r²SCAN with HSE06 band edges predicts that Sb on Ga's site in zinc-blende GaP [F-43m] (remark: such peaks were too low in GaN) has an emission peak energy for radiative electron capture in charge state +2 of 1.03 eV.
RPBE//rev-vdW-DF2 predicts that adsorbed CO on the Si-terminated (011) surface of MnP-type RhSi (axis convention b < a < c) (remark: the same calculation in rev-vdW-DF2 missed its lab check) has a binding energy to the surface (negative if bound) of -0.81 eV and an E_f [CH₄(g)/H₂O(g)/H₂(g) reference] of 1.91 eV.
r2SCAN gives the point defect Ni_Zn in wurtzite ZnO (minimum-energy configuration at every charge state) (remark: not checked against measurements) a relaxation volume for q = +1, EF at the VBM of 0.5 Å^3, a relaxation volume in charge state +1 with the Fermi level at the conduction band minimum of 2.2 Å^3, a formation energy shift per percent of tensile biaxial (001) strain, q = +1, at EF = EV of -15 meV/% and a formation energy strain slope, uniaxial tension ∥ [100], q = +1, EF − E_VBM = 0 of -4 meV/%.
r2SCAN predicts that C on O's site next to N on O's site in bixbyite In2O3 [Ia-3] (charge +3, C1 symmetry, local vibrational mode: the 5th highest of 7) (remark: its lab check passed, but had no case like this) has a ν_harm of 765 cm^-1, a harmonic wavenumber after ¹⁴N → ¹⁵N isotopic substitution at the defect N atom of 751 cm^-1 and a harmonic frequency with ¹³C substituted for ¹²C at the defect C atom of 764 cm^-1.
scalar-relativistic MP2 gives the carbon–arsenic neutral-atom pair in isolation (lowest-energy state found, with respect to the isolated atoms) (remark: not checked against measurements) a pair potential V(r) at r = 0.4 Å of 814.1 eV, a pair potential V(r) at r = 0.45 Å of 577.8 eV, a pair potential V(r) at r = 0.5 Å of 418.5 eV, a pair potential V(r) at r = 0.6 Å of 233.5 eV, a pair potential V(r) at r = 0.7 Å of 139.4 eV and a pair potential V(r) at r = 0.8 Å of 85.96 eV.
LAK on r²SCAN geometries gives an O atom (neighbours In at 2.13 Å (which has 6 O), In at 2.16 Å (4 O), In at 2.20 Å (5 O), In at 2.57 Å (6 O); 2.88 Å from the defect) at an O vacancy holding one H (charge -1; as H on metal; the missing O was bonded to 3 In; nearest metals In at 2.0 Å, In at 2.0 Å, In at 2.2 Å, In at 3.3 Å and In at 3.8 Å) in amorphous indium zinc oxide with an atomic In:Zn ratio of 2:1 (remark: such values missed their lab check; a learned potential made the glass; the structure isn't a minimum in HSE06; it may ionize in a larger cell; metals trap two of the electrons, and in HSE06 such forms are almost never as stable as charge +1; includes a lasting rearrangement of the glass) a C_Q(¹⁷O) of 2.59 MHz and an EFG asymmetry parameter η of 0.78.
B3LYP-D4/C-PCM gives the first intermediate for Ge-Si bond breaking with aqueous OH⁻ as the etching species (SiGe represented by the Ge(SiH₃)(OH)₂-SiH₃ cluster) (3 further explicit waters, etchant at 1 mol/L, associative path; at this point: adduct) a Ge–Si distance to the leaving group of 2.399 angstrom.
BEEF-vdW on rescaled rev-vdW-DF2 geometries gives substitutional Mg at a site 3.8 Å below the Ir(100) surface (remark: the same calculation in rev-vdW-DF2 missed its lab check on pure metals; the real surface reconstructs, unlike this one) a substitutional energy of Mg at the Ir site (μ_Mg and μ_Ir from the pure solids) of -0.56 eV.
collision-limit rate theory on PW6B95-D3(BJ)//ωB97X-D3(BJ) gives the homogeneous gas-phase protolytic reaction between CoCl₂ and HI producing CoClI and HCl (remark: the same calculation in ωB97M-V missed its lab check on rates; no saddle was found, and the real rate may be far lower) an upper limit to log₁₀ k at 100 °C (high-pressure limit, k in cm³ molecule⁻¹ s⁻¹) of -9.6, an upper limit to log₁₀ k at 200 °C (high-pressure limit, k in cm³ molecule⁻¹ s⁻¹) of -9.5, an upper limit to log₁₀ k at 300 °C (high-pressure limit, k in cm³ molecule⁻¹ s⁻¹) of -9.5 and an upper limit to log₁₀ k at 400 °C (high-pressure limit, k in cm³ molecule⁻¹ s⁻¹) of -9.4.
rev-vdW-DF2//r²SCAN+rVV10 gives the reaction SiH2* → SiH* + H* (decomposition of an adsorbed fragment; the group's H moves to a surface Si atom that is two bonds from its site) bridging the two atoms of one dimer (Si and Si) on otherwise clean Si(001)-2×1, with one P atom in the nearest like top site that isn't bonded to the site (2.36 nm² cell) (remark: r2SCAN+rVV10 missed its lab check on barriers) an activation energy of 0.70 eV and an activation energy of the reverse reaction of 0.86 eV.
r²SCAN+rVV10 predicts that Pca2₁ Hf₀.₅Zr₀.₅O₂ with 6.25% Y on cation sites and 3.12% F on anion sites (zero stress, single Hf₁₅Zr₁₅Y₂O₆₂F₂ SQS, homogeneous polarization switching via Pbcm, O ions crossing the cation planes) has a saddle-point volume per cation site of 33.13 Å^3 and a computed energy gap (at the transition state) of 4.7 eV.
B3LYP-D4/C-PCM with no outer waters predicts that [In(H₂NSO₃)(H₂O)₅]²⁺(aq) (octahedral, singlet, ligand bound by 1 amide N; ligand, in any protonation state: sulfamate) has a max. harmonic vib. freq. of 3790 cm^-1.
r2SCAN gives an O atom (bonded to 3 In and 1 Ga; 3.82 Å from the defect) at an O vacancy holding one H (charge +1; as H on metal; the missing O was bonded to 3 In and 1 Ga; nearest metals Ga at 1.9 Å, In at 2.5 Å, In at 2.5 Å, In at 2.6 Å and Ga at 3.3 Å) in amorphous InGaZnO4 of low density (5.53 g/cm³) (remark: such values missed their lab check; a learned potential made the glass) a C_Q(¹⁷O) of -2.08 MHz and an EFG asymmetry parameter η of 0.86.
LC-ωPBE-D3(BJ)/SMD//B3LYP-D4 gives the cleavage of the Si–F bond in Si(OH)₃-F by aqueous NH₃ (3 additional explicit water molecules, 1 M etchant, associative mechanism) (remark: this method missed its lab check; the change with temperature is unreliable) a base-10 logarithm of the per-bond Eyring rate in s⁻¹ at 80 °C and an etchant concentration of 1 mol L⁻¹ of 0.7.
r²SCAN+rVV10 gives 180° domain wall on (100) in ferroelectric orthorhombic Pca2_1 Hf₀.₅Zr₀.₅O₂ with Ta substituted for Hf at the wall (with the tetragonal pattern reversed and the polar layers in register, cations ordered in planes that alternate along c, charge +1, defect at (0, 0, 0) of the non-polar parent's cell, one defect per 51 Å² of wall, wall moving with oxygen crossing the cation plane) (remark: not checked against measurements) an Eb of the pristine domain wall (same wall area) of 0.112 eV.
LDA predicts that Mg and Ta co-doped wurtzite AlN (25% and 12.5% of cation sites, respectively) ((0001) film, equibiaxial strain -3%, one SQS realization (Al₃₀Mg₁₂Ta₆N₄₈), single polarization domain) (remark: the same calculation in r2SCAN+rVV10 missed its lab check) has a d33,f along the film normal of 4.83 pm/V.
ωB97X-D3(BJ) gives the gas-phase oxygen transfer RuO4 + CO → RuO3 + CO2 a d(Ru-O) for the reacting bond of reactant 1 of 1.66 angstrom, a Mayer bond order (MBO) of the reactive Ru–O bond in the first reactant of 1.58 and a Hirshfeld partial charge on the Ru atom of the first reactant of 1.07 e.
HSE06 on r²SCAN geometries predicts that an O atom (bonded to 4 Zn; 2.60 Å from the defect) at an O vacancy holding two H (charge 0; as two H on metals; the missing O was bonded to 3 In and 1 Zn; nearest metals Zn at 1.9 Å, In at 2.1 Å, In at 2.2 Å, In at 2.7 Å and Zn at 3.2 Å) in amorphous indium zinc oxide with an atomic In:Zn ratio of 1:1 (remark: such values missed their lab check; a learned potential made the glass) has a C_Q(¹⁷O) of 2.22 MHz.
harmonic transition-state theory on rev-vdW-DF2 gives the reaction Ti(cyclo[CCHCHCHCH])Cl3* → TiCl3* + cyclo[CCHCHCHCH]* on Al-terminated γ-TiAl(110) (remark: this method missed its lab check on barriers) a log10 of the forward rate coefficient in s⁻¹ at 200 °C of 7.1, a log10 of the forward rate coefficient in s⁻¹ at 300 °C of 8.2, a log10 of the forward rate coefficient in s⁻¹ at 400 °C of 8.9 and a log10 of the site-normalized backward rate constant in s⁻¹ at unit coverages, 300 °C of 10.8.
r²SCAN+rVV10 predicts that a regular Si-O bond near the interface of amorphous SiO2 on amorphous InGaZnO4 (0.1 Å into the amorphous InGaZnO4 from interface 2, total charge 0, reaction: Si-O + H2 → Si-H + H-O) (remark: one path at one site in one model; an end point may not be fully relaxed; the path dips below its start; not checked against measurements) has an energy of the initial state with respect to the neutral site plus free H₂ of 0.15 eV.
optB88-vdW//r²SCAN+rVV10 gives butyltrihydroxysilane adsorbed on W (110), bare (simulation cell cross-section 1.13 nm²) (remark: not checked against measurements; the adsorbed molecule has a nearly broken bond) a molecular adsorption energy, E(surface + molecule) − E(surface) − E(molecule) of -1.80 eV.
r²SCAN+rVV10 gives the band of the skeletal bend at CH bonded to two C and Hf (mixed with the skeletal bend at Hf bonded to six C and four O; bend of CH bonded to two C and Hf; the higher in wavenumber of 2 such; one mode per cell) at the reacting site after the step O-H* + Hf(MeCp)2Me(OMe) → O-Hf(MeCp)2(OMe)* + CH4 on hydroxylated α-Al2O3(0001), with 15.3 bridging OH per nm² (1.4 nm² cell) (remark: not checked against measurements; the product may have lower forms) an infrared band strength per cell for out-of-plane polarisation of 0.1 km/mol.
rev-vdW-DF2 on r²SCAN+rVV10 geometries predicts that the reaction Si-N + NH3 → Si-NH2 + H-N of one molecule with one Si-N bond in hydrogenated amorphous silicon carbonitride (SiCN:H) with 39% H (modelled as Si36N22C28H54) (at one 1.79 Å bond picked for a low product, with the attacked Si bonded to 4 N, and the leaving N to 3 Si at angles of 112° and 127° to the bond) (remark: barely checked against measurements; the glass is a bond-switching model; probably about 0.2 eV too low, to judge by coupled cluster on molecules) has an ETS (vs. free gas + empty glass) of 3.06 eV and a reaction barrier measured from the molecule's most stable state beside the bond of 3.44 eV.
LAK on r²SCAN geometries gives InGaZnO4 (R3m) with Ti on 25% of the Ga sites (3.1×10²¹ cm⁻³) (crystal with Ga and Zn in separate layers, periodic array of neutral dopants, at the undoped r2SCAN lattice, no spin-orbit coupling) (remark: not checked against measurements; dopant states pin the Fermi level, so the carrier count is an estimate) a mean energy of the second-lowest majority-spin Ti d level in the conduction band (above the valence band edge) of 4.07 eV, a bottom of the second-lowest majority-spin Ti d level in the conduction band (above the valence band edge) of 3.70 eV, a top of the second-lowest majority-spin Ti d level in the conduction band (above the valence band edge) of 4.67 eV, a filling of the second-lowest majority-spin Ti d level in the conduction band of 2 % and a share on Ti of the second-lowest majority-spin Ti d level in the conduction band of 77 %.
r2SCAN predicts that the Zr_Hf–V_O complex in m-HfO₂ (O site in a shell of 3 Hf, mean radius 2.08 Å, charge states +2 and +1 with net moments of 0 μB and 1 μB respectively) (remark: such values missed their lab check) has a free-to-bound emission linewidth at 0 K (electron capture in charge state +2) of 0.49 eV.
r²SCAN ΔSCF gives the Ga_Si–Fᵢ complex in diamond cubic Si (charge 0, atom: F with 1 Si at 1.66 Å and 1 Ga at 1.99 Å, part of the defect) (remark: such values missed their lab check, which had only other elements; one k-point can split like atoms by about 0.3 eV) a F 1s XPS chemical shift vs. interstitial F (q = +1) of -1.52 eV, an initial-state F 1s binding-energy shift with respect to the F interstitial with charge +1 of -1.57 eV and a core-hole screening contribution to the F 1s binding-energy shift with respect to the fluorine interstitial with charge +1 of 0.05 eV.
B2GP-PLYP-D3(BJ)//ωB97X-D3(BJ) predicts that F⁻ formation from gaseous BFCl by electron-induced ion-pair dissociation, leaving BCl⁺ (remark: not checked against measurements) has a thermodynamic energy threshold E_thr at 0 K of 11.86 eV.
harmonic transition-state theory on rev-vdW-DF2 predicts that the reaction CH2NH* → CHNH* + H* on Al-terminated Al3Ta(110) (remark: this method missed its lab check on barriers; a lower minimum than the products' lies just after the saddle) has a log10 of the site-normalized backward rate constant in s⁻¹ at unit coverages, 300 °C of 9.5.
r²SCAN on r²SCAN+rVV10 geometries gives a surface N atom (bonded to 2 H and Si, and to Hf of the adsorbate; 0.1 Å above the adsorbate-free surface's top heavy atom) beside reacted HfI4 (split into HfI3 (on N) and I (on Si)) on non-crystalline Si₃N₄ functionalized with NH₂ at 4.3 groups/nm² and NH at 4.3 groups/nm² (at a coverage of 0.86/nm²) (remark: one small patch, and a learned potential made the glass; the surface is metastable, as it has a lower form; other products may be lower) a Bader atomic charge q(N) in the electronic ground state of -1.66 e and a Bader charge on core-ionised N, counting the hole's positive charge of -1.47 e.
ωB97M-V//ωB97X-D3(BJ) predicts that H⁻ formation from gaseous AsHCl₂ by electron-induced ion-pair dissociation, leaving AsCl₂⁺ (remark: not checked against measurements) has a thermodynamic energy threshold E_thr at 0 K of 10.58 eV.
r²SCAN+rVV10 predicts that the reaction BuSH → SBu* + H* (by S-H scission, with the H going to the surface's O; BuSH = butanethiol) on Mo(110), with half a layer of O in threefold hollows (2×1) (1.12 nm² cell) (remark: this method missed its lab check on barriers) has a barrier height measured from the adsorbed state of 0.29 eV and a transition-state energy referenced to the reactants at infinite separation of -1.15 eV.
HSE06 gives amorphous indium zinc oxide (1:3 In:Zn) with one O replaced by Cl (O site, pre-defect nearest-neighbor distances 2.08 Å (In), 2.11 Å (In), 2.15 Å (Zn), 2.35 Å (In)) (remark: a learned potential made the glass; not checked against measurements; one site in one model; in a larger cell the conduction band may take its electrons) a (-/+) thermodynamic transition level below the conduction band edge of -1.53 eV.